DFT results

PBEsol run on Ge3C [R-3m, #166], +2.4% biaxial strain in the (0001) plane finished: near-Fermi-level density of states (DOS, window half-width ≈ 0.2 eV) = 0.084 states/eV per atom, energy relative to the unstrained structure = 11.92 meV per atom, ⟨σ∥⟩ (tension positive) = 4.507 GPa
SCAN+rVV10 run on intermetallic CaZnAl [P4/nmm, #129] finished: near-Fermi-level density of states (DOS, window half-width ≈ 0.2 eV) = 0.424 states/eV per atom
LDA run on Ti3Mo3Ge2Si [P-62m, #189], +2% uniaxial strain along [0001], other dimensions held finished: near-Fermi-level density of states (DOS, window half-width ≈ 0.2 eV) = 0.916 states/eV per atom
HSEsol run on β-molybdenum digermanide [I4/mmm, #139], +1.6% uniaxial strain along [001] finished: near-Fermi-level density of states (DOS, window half-width ≈ 0.2 eV) = 0.097 states/eV per atom, energy relative to the unstrained structure = 4.511 meV per atom, uniaxial tensile stress (negative in compression) = 5.967 GPa
r2SCAN+SOC run on indium mercury bismuth phosphide (InHgBi2P2) [Pm, #6], on the lattice of InHgBi2As2 (remark: doubtful: the cells may differ in a second way, such as a distortion that only some of them made, so their differences needn't come from the stated change) finished: near-Fermi-level density of states (DOS, window half-width ≈ 0.2 eV) = 0.416 states/eV per atom
HSE06 run on IrPd3 [I4/mmm] finished: near-Fermi-level density of states (DOS, window half-width ≈ 0.2 eV) = 0.847 states/eV per atom, Fermi-surface average of vF = 4.055 10⁵ m/s
vdW-DF3-opt2 run on intermetallic CuMg3Zn2 [Amm2, #38] finished: near-Fermi-level density of states (DOS, window half-width ≈ 0.2 eV) = 0.320 states/eV per atom
LDA+SOC run on Ti3Mg2 [R-3m], -2.4% biaxial strain in the (0001) plane, other dimensions held finished: near-Fermi-level density of states (DOS, window half-width ≈ 0.2 eV) = 1.524 states/eV per atom, maximum site-projected spin moment = 0.586 Bohr magnetons, maximum absolute m_orb over all atomic sites = 0.012 Bohr magnetons
SCAN+rVV10 run on intermetallic CoAu3 [P4/mmm, #123] (remark: not the ground state) finished: near-Fermi-level density of states (DOS, window half-width ≈ 0.2 eV) = 0.333 states/eV per atom, Fermi-surface average of vF = 8.066 10⁵ m/s, spin polarization near the Fermi level = -14.34 %, maximum site-projected spin moment = 2.205 Bohr magnetons
SCAN+rVV10 run on ordered Sn1.5Si1.5Pb [P3m1, #156], on the lattice of Sn3Ge2Si3 finished: near-Fermi-level density of states (DOS, window half-width ≈ 0.2 eV) = 0.117 states/eV per atom
PBEsol run on intermetallic BaPdCuGa [R3m, #160] finished: near-Fermi-level density of states (DOS, window half-width ≈ 0.2 eV) = 0.617 states/eV per atom, Fermi-surface average of vF = 4.975 10⁵ m/s
optB86b-vdW run on intermetallic Ag5Sn [P-62m, #189], +1% biaxial strain in the (0001) plane finished: near-Fermi-level density of states (DOS, window half-width ≈ 0.2 eV) = 0.326 states/eV per atom
optPBE-vdW run on cesium sodium zinc fluoride (Cs2NaZnF6) [Fm-3m, #225], at 4 GPa (remark: doubtful: the average over energy may be far from the value at the Fermi level itself, and can even change the other way) finished: near-Fermi-level density of states (DOS, window half-width ≈ 0.2 eV) = 1.189 states/eV per atom
r2SCAN run on CGeSi4 [Cm] finished: near-Fermi-level density of states (DOS, window half-width ≈ 0.2 eV) = 0.048 states/eV per atom
WC run on intermetallic RuPt2Au [P4/mmm, #123] finished: near-Fermi-level density of states (DOS, window half-width ≈ 0.2 eV) = 1.117 states/eV per atom, Fermi-surface average of vF = 3.441 10⁵ m/s
LDA+SOC run on ordered Ta0.5Nb0.5MoC [P3m1, #156] finished: near-Fermi-level density of states (DOS, window half-width ≈ 0.2 eV) = 0.369 states/eV per atom